Calculated properties

K2ZrWO6 (P4/mmm), at 6 GPa by revTPSS → DOS near EF (about ±0.2 eV) 0.097 states/eV per atom
Ru3PtNiSi5 (P4mm) by PET-OMat-S (machine-learned potential) → volume 12.8 Å³ per atom
lithium metaniobate (Pm-3m) by GW (G₀W₀@LDA) → calculated direct band gap 3.671 eV; vs measured: LiNbO3 (R3c): smallest direct gap 3.8 eV (single crystal, optical absorption)
Sr2Mn2Pb (Pbam) by DFT (PBE) → unit-cell edge length a 7.428 Å, b-axis lattice constant 7.554 Å, cell parameter along the c axis 5.122 Å
wurtzite boron monophosphide by r2SCAN meta-GGA → elastic stiffness c13 19.62 GPa, elastic stiffness c33 481.5 GPa, elastic stiffness c44 145.3 GPa, νH 0.116, HV (empirical estimate) 26.57 GPa, polycrystalline longitudinal elastic wave velocity vl 11.66 km s⁻¹; vs measured: BP (F-43m): Poisson's ratio 0.19, Vickers hardness 33 GPa (indentation)
Ge6SnSe7 (I4/mmm) by PET-OMat-S (machine-learned potential) → lowest optical phonon frequency at Γ (imaginary shown as negative) -102.7 1/cm
trigermanium tetranitride (I-43d) by DFT (PBE) → calculated band gap 1.48 eV
Sc3YN (Pm-3m) by r2SCAN meta-GGA → formation energy -0.58 eV per atom